Calculated properties

formula & symmetry & system & functional & remark & result \\
\hline
pristine RuAl (110) facet & - & surface Ru atom (bonded to 6 Al and 4 Ru, and to 2 C of the adsorbate; 0.2 Å above the adsorbate-free surface's top heavy atom; one of 2 alike) beside intact adsorbed aniline, at a coverage of 1.00/nm² & r2SCAN on r2SCAN+rVV10 geometries & - & Bader charge of Ru (ground state) -1.41 e; Bader charge of Ru (with the core hole, counting its charge) -1.33 e \\
Al self-diffusion along the Σ5 (210)[001] symmetric tilt grain boundary in fcc Al & - & - & PBEsol & the same calculation in r2SCAN missed its lab check & activation energy including any defect formation (along [001]) 0.51 eV; activation energy including any defect formation (along [1-20]) 0.70 eV \\
c-BAs & - & point defect C$_\text{B}$, charge 0, 1 unpaired e⁻, defect conc. 1E20/cm³ & PBEsol (partly with r2SCAN force constants) + T-matrix and Boltzmann transport & the same calculation in r2SCAN missed its lab check; leaves out scattering by the defect's spin or reorientation; rough, as its electronic state depends on the k-points; sensitive to a small gap between the defect's levels & mean phonon-defect scattering rate from the force-constant change alone (1.5 THz) 0.16 ns⁻¹; mean phonon-defect scattering rate from the force-constant change alone (2 THz) 0.57 ns⁻¹; mean phonon-defect scattering rate from the force-constant change alone (3 THz) 3.9 ns⁻¹; mean phonon-defect scattering rate from the force-constant change alone (4 THz) 19 ns⁻¹; mean phonon-defect scattering rate from the force-constant change alone (6 THz) 26 ns⁻¹; mean phonon-defect scattering rate from the force-constant change alone (8 THz) 29 ns⁻¹ \\
4H-SiC (P63mc) doped with arsenic to 1.3×10²¹ cm⁻³ (2.78% of the carbon sites) & - & neutral impurity under periodic boundary conditions, hexagonal-layer site surrounded by 4 Si, site-symmetry group 3m, cell held at the undoped r2SCAN lattice, without spin-orbit coupling & r²SCAN & the same calculation in HSE06 missed its lab check; another form is close in energy, and other methods may prefer it & calculated change in the band gap (undoped host with as many electrons in jellium) -0.012 eV; optical effective mass (undoped host with as many electrons in jellium) 0.443 m_e; unscreened plasma energy (undoped host with as many electrons in jellium) 2.05 eV \\
free pair of neutral rubidium and cadmium atoms & - & lowest-lying electronic state obtained & scalar-relativistic r2SCAN & - & energy of the next electron configuration found above the lowest (0.9 Å apart) 0.91 eV; energy of the next electron configuration found above the lowest (1.3 Å apart) 0.97 eV; energy of the next electron configuration found above the lowest (1.4 Å apart) 0.86 eV; energy of the next electron configuration found above the lowest (1.5 Å apart) 0.74 eV; energy of the next electron configuration found above the lowest (1.6 Å apart) 0.63 eV; energy of the next electron configuration found above the lowest (1.8 Å apart) 0.44 eV \\
Mg$_{2}$Pb & Pnma, No. 62 & r2SCAN-relaxed structure, b < a < c & r2SCAN+SOC + Boltzmann transport with a constant mean free path & not checked against measurements & transverse orbital magnetoresistance Δρ/ρ (averaged over three axes, with field times mean free path at 100 T nm) 2.2 %; transverse orbital magnetoresistance Δρ/ρ (averaged over three axes, with field times mean free path at 1000 T nm) 60 %; longitudinal orbital magnetoresistance Δρ/ρ (averaged over three axes, with field times mean free path at 100 T nm) 0.41 %; longitudinal orbital magnetoresistance Δρ/ρ (averaged over three axes, with field times mean free path at 1000 T nm) 5.2 % \\
zinc blende Ga0.75Sc0.25N with Y on 16.7% of the cation sites & - & stress-free, one quasi-random Ga28Sc12Y8N48 cell & PBEsol & not checked against measurements & energy relative to the wurtzite phase 72.5 meV per formula unit \\
CH$_{3}$/β-Si$_{3}$N$_{4}$(0001) adsorption system with site densities of 6.0 per nm² for NH$_{2}$ and 6.0 per nm² for NH & - & adsorbed as the whole molecule, 0.67 per square nanometre & HSE06-D3//r2SCAN+rVV10 & not checked against measurements & adsorption energy (negative if bound) -0.17 eV \\
Mo$_{3}$Si & Pm$\bar{3}$n, No. 223 & point defect H$_\text{i}$, H at its most stable position, relative to H$_{2}$ gas & PBEsol on rescaled r2SCAN geometries & not checked against measurements & solution energy (without zero-point energy) 0.86 eV; solution energy (with zero-point energy from r2SCAN) 1.00 eV \\
SiO adsorbed on Si-terminated tetragonal WSi2(112) & - & - & rev-vdW-DF2 & - & shortest bond from adsorbate O to surface Si 1.67 Å; shortest bond from adsorbate Si to surface Si 2.62 Å; shortest bond from adsorbate Si to surface W 3.13 Å; O-Si bond length within the adsorbate 1.74 Å \\
clean Cu(111) & - & ordered monolayer of the thiol C11H25NS (R-SH → RS* + ½ H2, R = 11-aminoundecyl), coverage 4.55 molecules nm⁻², 1 per surface cell & r2SCAN+rVV10 on rev-vdW-DF2 geometries & not checked against measurements; without the metal adatoms that real thiolates bind & reaction energy per molecule (from the uncoated surface and the gas, negative if favourable) -2.30 eV \\
an isolated pair of neutral Sc and Br atoms & - & lowest electronic state found, spin-unrestricted & scalar-relativistic r2SCAN & - & net number of unpaired spins (1.2 Å apart) 4; net number of unpaired spins (1.3 Å apart) 2; net number of unpaired spins (1.4 Å apart) 0.00; net number of unpaired spins (1.5 Å apart) 0.00; net number of unpaired spins (1.6 Å apart) 0.00; net number of unpaired spins (1.8 Å apart) 0.00 \\
gas-phase reaction GaCl2(OiPr) → GaCl(OiPr) + Cl & - & - & a collision-limit estimate on ωB97M-V//PBE0-D3(BJ) & not checked against measurements & log10 of an upper bound on the high-pressure rate constant in s⁻¹ (200 °C) -28.5; log10 of an upper bound on the high-pressure rate constant in s⁻¹ (300 °C) -20.6; log10 of an upper bound on the high-pressure rate constant in s⁻¹ (400 °C) -15.1 \\
clean Co(0001) & - & surface Co atom (bonded to 9 Co, and to Ga of the adsorbate; level with the adsorbate-free surface's top heavy atom; one of 3 alike) beside reacted GaEt3 (split into C4H10Ga (on Co) and C2H5 (on Co)), at a coverage of 1.19/nm² & PBEsol ΔSCF on r2SCAN+rVV10 geometries & its lab check passed, but had no case like this; other products may be lower; about the mean of a spin-split line & core-level Co 2p3/2 binding-energy shift (relative to the substrate's own line) -0.16 eV \\
the aqueous cleavage of the Ge-Si bond of Ge(SiH3)3-SiH3 (a cluster model of SiGe) by water & - & 3 further explicit waters, in pure water, an alternative to the lowest path found, direct path with no adduct & ωB97M-V/SMD//B3LYP-D4 & this method missed its lab check; ωB97M-V's barriers for Ge and SiGe are far above those from measured etch rates & Gibbs energy barrier at 25 °C (largest rise from the reactants or any minimum reached first) 227.2 kJ/mol \\
AlN & P6$_{3}$mc, No. 186 & ordered alloy with Sc on 1 of 2 Al sites, wurtzite, charge-neutral AlScN$_{2}$ supercell, space group P3m1, Sc occupying entire (0001) planes, uniaxial tension along [0001], other stress components relaxed & r²SCAN & on a k-mesh that may miss the band edges & calculated band gap (from the highest filled to the lowest empty level, so zero if the guest adds carriers, at 0% tensile strain) 3.61 eV; calculated band gap (from the highest filled to the lowest empty level, so zero if the guest adds carriers, at 1% tensile strain) 3.53 eV; calculated band gap (from the highest filled to the lowest empty level, so zero if the guest adds carriers, at 2.5% tensile strain) 3.43 eV; calculated band gap (from the highest filled to the lowest empty level, so zero if the guest adds carriers, at 5% tensile strain) 3.26 eV; calculated band gap (from the highest filled to the lowest empty level, so zero if the guest adds carriers, at 7.5% tensile strain) 3.12 eV; calculated band gap (from the highest filled to the lowest empty level, so zero if the guest adds carriers, at 10% tensile strain) 2.98 eV \\